Calculated properties

* LiCaAlF6 (P312), (11-20) surface, 7.5 Å film: PBE0@PBE calculated VBM–CBM gap 9.19 eV [lab value: bulk LiCaAlF6 (P-31c): optical gap 10.7 eV (optical absorption edge)]